DFT results

| formula | symmetry | system | functional | remark | result |
|---|---|---|---|---|---|
| Pt2Pd2Cd | Immm, no. 71 | - | optB88-vdW | - | mean density of states in a window of roughly ±0.4 eV centred on EF 1.066 states/eV per atom |
| Al4P3N | P-43m, no. 215 | - | AK13 | - | one-third of the trace of the high-frequency dielectric tensor 6.493; polarization-averaged long-wavelength refractive index 2.548; linear birefringence (e-ray index minus o-ray index) 0.000 |
| Sr2LuWO6 | C2/m | +4.5% shear strain between [100] and [010] | MS1 | - | mean density of states in a window of roughly ±0.2 eV centred on EF 0.351 states/eV per atom |
| CaB2C2 | I4/mcm | - | PBEsol+D3 | - | formation enthalpy -0.37 eV per atom |
| RbGaSbH | P3m1, no. 156 | - | r2SCAN | - | volume 26.4 Å^3/atom |
| K2Cd2OSe2 | C2/m, no. 12 | +1.5% biaxial strain parallel to (010) | HSE06 | - | lowest zone-center optical phonon frequency (negative if imaginary) 60.62 cm-1 |
| Rb2V2Br3Cl3 | Pm, no. 6 | - | PBEsol+DMFT | not the ground state | maximum long-time d-shell magnetic moment in the paramagnetic phase 2.954 μB; largest instantaneous d-electron local moment 3.036 μB |
| VMn2 | I4/mmm, no. 139 | - | optB88-vdW | - | formation enthalpy -0.14 eV per atom |
| AgIn2AlF6 | Fm-3m, no. 225 | - | PBEsol | doubtful | harmonic average of the effective mass of holes over crystal directions 5.882 mₑ |
| Sc2GeSe | R-3m, no. 166 | shear strain of +3.38% between the [0001] and [1-100] directions | PBEsol | - | mean density of states in a window of roughly ±0.2 eV centred on EF 0.245 states/eV per atom; ⟨vF⟩ 5.112 10⁵ m/s; E_strain 5.027 meV/atom; shear stress σs 2.396 GPa |
| tetragonal YC2 | I4/mmm | - | r2SCAN | - | lowest zone-center optical phonon frequency (negative if imaginary) 328.1 cm-1 |
| B4AlSb3As2 | Imm2, no. 44 | uniaxially strained by +0.75% along [001] | r2SCAN | - | lattice constant a 3.658 Å; lattice parameter b 18.95 Å; lattice parameter c 5.240 Å; density 5.352 g/cc; mean NN distance 2.206 Å; min. As–1NN distance 2.097 Å |
| cubic antiperovskite Ca3AuN | - | uniaxially strained by +1.2% along [001] | HSE06 | - | lowest zone-center optical phonon frequency (negative if imaginary) 68.08 cm-1 |
| BeZnGe2N4 | I-4, no. 82 | - | PET-MAD-S 1.6+D3(BJ) (machine-learned potential) | - | lowest zone-center optical phonon frequency (negative if imaginary) 207.4 cm-1 |
| Nb2Co3Cu | R-3m, no. 166 | - | SevenNet-l3i5 (machine-learned potential) | - | elastic tensor component C44 43.92 GPa; Poisson's ratio (Voigt–Reuss–Hill average) 0.365; isotropic aggregate VP 5.569 km s⁻¹; transverse sound velocity vt of the polycrystalline aggregate 2.567 km s⁻¹; elastic Debye temperature θD 364.7 K |
| CoMoN2 | P63mc | - | PBEsol | - | elastic tensor component C13 158.9 GPa; elastic tensor component C33 777.6 GPa; elastic tensor component C44 63.07 GPa; largest local magnetic moment (spin contribution) 0.730 μB; Poisson's ratio (Voigt–Reuss–Hill average) 0.322; isotropic aggregate VP 7.664 km s⁻¹ |